Calculated properties

Formula	Space group	Case	Method	Remark	Result
a-HfOF$_2$	-	reaction HfH* + F* + SiH4(g) → HfH2* + SiH3F(g) at a top Hf atom (originally bonded to 6 F), 1.39 nm² cell	HSE06-D3(BJ)//r2SCAN+rVV10	not checked against measurements; one site of one small amorphous model	reaction energy of the ligand's uptake 0.84 eV
diffusive transport of tungsten along the Σ3[1$\bar{1}$0](111) symmetric tilt GB in iridium (fcc)	-	-	RPBE	the same calculation in r2SCAN missed its lab check	activation energy including any defect formation (along [1-10]) 3.87 eV; activation energy including any defect formation (along [11-2]) 3.87 eV; activation energy in the easiest direction minus the bulk's -0.71 eV; activation energy in the easiest direction minus the bulk's, plus the segregation energy -0.78 eV
hydroxylated anatase TiO2(001), with 4.7 terminal OH per nm²	-	surface Ti atom (bonded to 5 O, and to Cl of the adsorbate; 1.6 Å below the adsorbate-free surface's top heavy atom; one of 3 alike) beside intact adsorbed HfCl4, coverage 0.78 per nm²	r2SCAN ΔSCF on r2SCAN+rVV10 geometries	its lab check passed, but had no case like this; the real surface's full reconstruction is left out; less sure for a transition metal in a compound	core-level Ti 2p3/2 binding-energy shift (relative to the substrate's own line) -0.18 eV; initial-state part of the Ti 2p3/2 shift (relative to the substrate's own line) -0.24 eV; final-state (screening) part of the Ti 2p3/2 shift (relative to the substrate's own line) 0.06 eV
hydroxylated monoclinic ZrO2(-111), with 4.5 bridging OH per nm²	-	O atom (in C9H17N2O3Zr; bonded to C and O, and to Zr of the surface) of the adsorbed product of the step O-Zr(C5H5)(NMe2)2* + O3 → O-Zr(C5H5)(NMe2)(NMeCH2-OOOH)* (earlier: ZrCp(NMe2)3 binds at O-H and loses NMe2 as HNMe2), coverage 0.75 per nm²	HSE06 ΔSCF on r2SCAN+rVV10 geometries	its lab check passed, but had no case like this; the product may have lower forms; less sure, as electrons probably drifted into a level that the hole pulls down	core-level O 1s binding energy (from the vacuum level of the adsorbate-free surface, calibrated to one measured line) 538.21 eV; core-level O 1s binding-energy shift (relative to the substrate's own line) 3.57 eV
indium(III) antimonide (InSb)	-	substitutional Gd on the In site	HSE06 hybrid DFT	this method missed its lab check	only stable charge 0.00 e
exchange reaction RuCl2(CO)3(g) + Al(CH3)3(g) → Ru(CH3)Cl(CO)3(g) + Al(CH3)2Cl(g)	-	-	r2SCAN-D4//ωB97X-D3(BJ) (ωB97X-V for some structures)	not checked against measurements	transition-state enthalpy at 298 K (relative to the separated reactants, singlet path, step 2 of 2) -81.2 kJ/mol
monoclinic hafnium dioxide	-	vacancy–W complex (V$_{O}$–W$_{Hf}$), on the O site with 4 Hf neighbours at a mean 2.20 Å, net spin 2 μB at charge +2 and 1 μB at charge +1, in a metastable form at charge +2	DD-r2SCAN	such barriers missed their lab check, and real ones can be far lower	classical capture barrier from the configuration-coordinate curves (electron capture at charge +2) 0.92 eV; Marcus capture barrier (electron capture at charge +2) 0.79 eV
Ti_i in amorphous In$_2$O$_3$	-	charge +4, mean over cells	r2SCAN+rVV10 on r2SCAN geometries	not checked against measurements; a learned potential made the glass; may be too low, as a lower state was found; a lower path may be missing	barrier to migrate 10 Å from its lowest site 2.98 eV
SiH$_3$SiH$_2$ on CoSi$_2$(111), Si-terminated, precovered with iPr-amd (1.3 nm⁻²)	-	1.49 nm² cell, iPr-amd: N,N'-diisopropylacetamidinate	optB88-vdW//rev-vdW-DF2	the same calculation in rev-vdW-DF2 missed its lab check on clean surfaces	formation energy (against SiH4(g) and H2(g)) -0.70 eV
HfO$_2$ in the tetragonal P42/nmc phase with 3.12% anion-site C substitution and compensating vacancies on 3.12% of the O sites	-	stress-free, Hf32C2O60 cell	r2SCAN meta-GGA	not checked against measurements; the tetragonal cell is distorted, and is tetragonal only on average	shortest edge of the pseudocubic cell 5.077 Å; middle edge of the pseudocubic cell 5.092 Å; longest edge of the pseudocubic cell 5.160 Å
silicon (Si)	-	Zn–Te complex (Zn$_{Si}$–Te$_{Si}$), charge 0, atom: Zn with 3 Si at 2.32 Å and 1 Te at 2.67 Å, part of the defect	r2SCAN ΔSCF	such values missed their lab check, which had only other elements; one k-point can split like atoms by about 0.3 eV	core-level Zn 2p binding-energy shift (relative to Zn on Si's site at charge -2) 1.03 eV; initial-state part of the Zn 2p shift (relative to Zn on Si's site at charge -2) 0.79 eV; final-state (screening) part of the Zn 2p shift (relative to Zn on Si's site at charge -2) 0.24 eV
bare Pnma-NiSi(010) (shortest cell edge along b)	-	N atom (bonded to H and 2 Si, and to Si of the surface) of intact adsorbed SiMe3(NHSiMe3), coverage 0.44 per nm²	r2SCAN ΔSCF on r2SCAN+rVV10 geometries	its lab check passed, but had no case like this; the thin slab distorts; the surface is metastable, as it has a lower form; at best metastable, as a reacted form is lower	core-level N 1s binding energy (from the Fermi level, calibrated to one measured line) 399.51 eV
In-Ga-O in the amorphous phase (In:Ga at. ratio 1:5)	-	H atom (neighbours Ga at 1.67 Å (which has 4 O), Ga at 1.85 Å (4 O); nearest O at 2.60 and 2.62 Å; H at 2.13 Å) at an O vacancy holding two H (charge 0; as two H on metals; the missing O was bonded to 3 Ga; nearest metals Ga at 1.9 Å, Ga at 1.9 Å, Ga at 2.1 Å, Ga at 3.1 Å and Ga at 3.6 Å)	r2SCAN meta-GGA	such values missed their lab check, which had only other elements; a learned potential made the glass	quadrupole coupling C_Q of ²H 0.066 MHz; field-gradient asymmetry η 0.27
CH$_3$C(C)NCCH$_2$ adsorbed on Al/Cu-terminated η2-CuAl(001) (axes b < c < a)	-	-	rev-vdW-DF2	-	shortest bond from adsorbate C to surface Al 1.94 Å; shortest bond from adsorbate C to surface Cu 2.13 Å; shortest bond from adsorbate N to surface Al 1.93 Å; longest C-C bond length within the adsorbate 1.51 Å; longest C-N bond length within the adsorbate 1.45 Å
third transition state in the aqueous cleavage of the Si-O bond of Si(OH)F2-OH by HF2⁻ with NH4⁺	-	3 further explicit waters, etchant at 1 mol/L, its parts already together, associative path; at this point: Si-O breaks	B3LYP-D4/C-PCM	-	Si-O distance (bond to the leaving group) 2.772 Å; magnitude of the imaginary frequency 58 cm-1
Sn_Ga point defect close to the interface of amorphous HfO$_2$ on amorphous InGaZnO$_4$	-	1.2 Å into the amorphous InGaZnO4 from interface 1	HISS	one site in one model; a metastable level in HSE06; the glass itself may hold the carrier; includes a wider rearrangement of the stack; the same calculation in HSE06 missed its lab check	transition level above valence band of amorphous InGaZnO4 (0/-1) 2.91 eV
wurtzite beryllia	P6$_3$mc	vacancy–F complex (V$_{Be}$–F$_{O}$), in its lowest form at each charge	HSE06 hybrid DFT	not checked against measurements	transition level above valence band (0/-1) 1.81 eV; pressure coefficient of the transition level's height above the valence band (0/-1) 5 meV/GPa; pressure coefficient of the transition level's depth below the conduction band (0/-1) 45 meV/GPa
polar orthorhombic (Pca21) HfO$_2$ with Y on 12.5% of the cation sites and compensating vacancies on 3.12% of the O sites	-	(001) film at 0% biaxial strain, one quasi-random Hf28Y4O62 cell, uniform polarization reversal through the tetragonal structure	r2SCAN+rVV10	this method missed its lab check; the tetragonal structure is distorted; real films switch at far lower fields	intrinsic coercive field from the path's steepest slope (forward) 11.1 MV/cm; intrinsic coercive field from the path's steepest slope (backward) 8.6 MV/cm
Si0.5Ge0.5(100), with OH on each dimer's Si and H on its Ge, on alternate sides of the row	-	recoil ejection of Si(OH) from the surface, kick along the outward normal to the group Si(OH) as a whole, which has 2 Si-Ge and 1 Si-Si bonds to the surface and whose Si lies 2.13 Å below the highest atom, 1.22 nm² cell at 0 K	r2SCAN+rVV10 on r2SCAN geometries	not checked against measurements	frozen-atom removal energy (to take neutral Si(OH) far away with every atom frozen) 6.13 eV
lone Mo adatom at a step of Al(100) whose edge runs along a close-packed row	-	-	r2SCAN+rVV10	this method missed its lab check on metal adatoms; a lower site may have been missed; probably depends on the cell's size; functionals disagree on its spin; one such structure, met by chance	adsorption energy from the free atom, once it has entered or rearranged the surface -5.189 eV
a-C:H (36 at.% H, C$_{96}$H$_{54}$)	-	reaction C=C + HBr → C(Br)-CH of one molecule with one C=C bond, at one 1.32 Å bond picked as typical, with the attacked C bonded to 3 C, and the double bond's other C to 3 C at angles of 116° and 126° to the bond, in the product	r2SCAN+rVV10	the glass is a bond-switching model	Bader charge of the attacked C -0.02 e; Bader charge of the double bond's other C -0.01 e; Bader charge of the molecule's Br -0.17 e; Bader charge of the transferred H 0.06 e
amorphous InGaZnO_x (In/Ga/Zn molar ratio 2/1/3)	-	O atom (bonded to 1 In, 1 Ga and 2 Zn; 3.63 Å from the defect) at an O vacancy (charge 0; the missing O was bonded to 1 In and 3 Zn; nearest metals In at 1.4 Å, Zn at 1.9 Å, Zn at 2.0 Å, Zn at 2.2 Å and Zn at 3.2 Å)	r2SCAN meta-GGA	such values missed their lab check; a learned potential made the glass	quadrupole coupling C_Q of ¹⁷O -2.22 MHz; field-gradient asymmetry η 0.62
Si2N2O	Cmc21	C on N's site, net spin 1 μB at charge 0 and 0 μB at charge -1	r2SCAN meta-GGA	this method missed its lab check	transition level above valence band (0/-1) 2.06 eV; transition level below conduction band (0/-1) 3.56 eV
aqueous conversion of [Cr(C4H5O6)(H2O)4]²⁺ (octahedral, quartet, ligand bound by 1 alcohol OH and 1 carboxyl O, protonated at alcohol O, carboxyl O and coordinated alcohol O) to [Cr(C4H5O6)(H2O)5]²⁺ (octahedral, quartet, ligand bound by 1 carboxyl O, protonated at alcohol O ×2 and carboxyl O)	-	balanced by liquid water; ligand, in any protonation state: L-tartrate	r2SCAN-D4/SMD//B3LYP-D4 with no outer waters	not checked against measurements	standard Gibbs energy change at 25 °C -5.4 kJ/mol
hydroxylated Al$_2$O$_3$(0001) of the α phase, with 15.3 bridging OH groups per nm²	-	reaction O-H* + (O)2Ta(NtBu)(NEt2)* → (O)3Ta(NtBu)* + HNEt2 (later ligand exchange; following O-H* + Ta(NtBu)(NEt2)3 → O-Ta(NtBu)(NEt2)2* + HNEt2 and then O-H* + O-Ta(NtBu)(NEt2)2* → (O)2Ta(NtBu)(NEt2)* + HNEt2; the grafted Ta is bonded to two O and one OH of the surface), 1.37 nm² cell	transition-state theory on HSE06-D3(BJ)//r2SCAN+rVV10	r2SCAN+rVV10 missed its lab check on barriers; the products lie above the transition state	log10 of the rate constant of crossing the barrier in s⁻¹ (100 °C) 10.7; log10 of the rate constant of crossing the barrier in s⁻¹ (200 °C) 11.2; log10 of the rate constant of crossing the barrier in s⁻¹ (300 °C) 11.5; log10 of the rate constant of crossing the barrier in s⁻¹ (400 °C) 11.7
elementary step SiH$_3$Cl* → SiH$_2$Cl* + H* on the Si termination of tetragonal MoSi$_2$(112) at 8.1 nm⁻² Cl precoverage	-	1.24 nm² cell	harmonic transition-state theory on r2SCAN+rVV10//rev-vdW-DF2	the same calculation in rev-vdW-DF2 missed its lab check on clean surfaces' barriers; the layer has a lower arrangement that the search missed; the surface itself rearranges; the layer rearranges into a higher form than its reference, and a lower one may exist; may include a further rebuilding of the surface	log10 of the reaction probability per collision from the gas (300 °C, if the layer doesn't block it) -15.8
adsorbed HCOO on Rh(111) bearing 1.3 preadsorbed 1,1,1,5,5,5-hexafluoroacetylacetonate (hfac) groups per nm²	-	1.57 nm² cell, hfac: hexafluoroacetylacetonate	rev-vdW-DF2	this method missed its lab check on clean surfaces; the clean surface's cell may differ in width	change in adsorption energy from the clean surface (positive if weaker) -0.12 eV
inverse spinel zinc orthostannate	P4$_1$22	substitutional Ni on the Zn site, on the 4a site with 6 O neighbours at a mean 2.13 Å	DD-RSH-CAM	this method missed its lab check on levels	zero phonon line (electron capture at charge +1) 3.20 eV; relaxation energy (electron capture at charge +1) 1.01 eV; mean phonon energy (electron capture at charge +1) 70 meV; lower bound on the Huang Rhys factor (electron capture at charge +1) 14.4; classical barrier to nonradiative capture (electron capture at charge +1) 1.19 eV; emission peak if radiative (electron capture at charge +1) 2.19 eV
SiO$_2$(101) (α-cristobalite, 4.9 single silanols/nm²)	-	reaction O-SiH2(NHtBu)* + HCOOH → O-SiH2(O2CH)* + tBuNH2 (co-reactant's ligand exchange; following O-H* + SiH2(NHtBu)2 → O-SiH2(NHtBu)* + tBuNH2; the grafted Si is bonded to one O of the surface), 1.63 nm² cell	HSE06-D3(BJ)//r2SCAN+rVV10	not checked against measurements; the by-product is still bonded	reaction energy (from the separated reactants to the adsorbed products, before desorption) -0.42 eV; desorption energy of the gaseous product 0.45 eV
GaN(10$\bar{1}$0) surface passivated with one fluorine atom on every top-layer gallium and one hydrogen atom on every top-layer nitrogen	-	etch step *GaF + *N + HF(g) + HF(g) → *GaF-F + *N-H + HF(g) (HF splitting its H-F bond over GaF and N, with a second HF as the proton's relay), 0.99 nm² cell	RPBE//r2SCAN+rVV10	not checked against measurements; a higher saddle may lie on the way; a lower path may exist; the molecule first splits at other atoms; the saddle covers only a later part of the step; the saddle covers only part of the step	reverse barrier (from the adsorbed products) 1.16 eV
Zr(NMe2)4 adsorbed on fluorinated bixbyite In2O3(111), with 3.4 bridging F per nm²	-	coverage 0.56 per nm², intact	r2SCAN+rVV10	a bond of the surface opens	shortest bond from adsorbate N to surface In 2.29 Å; shortest bond from adsorbate Zr to surface F 2.10 Å; largest change in Zr-N bond length on adsorption 0.209 Å; largest change in C-N bond length on adsorption 0.042 Å; largest change in C-H bond length on adsorption -0.012 Å
ZrSiO4	I41/amd	Pd on Zr's site	DD-RSH-CAM	-	emission width at 300 K (electron capture at charge -1) 0.86 eV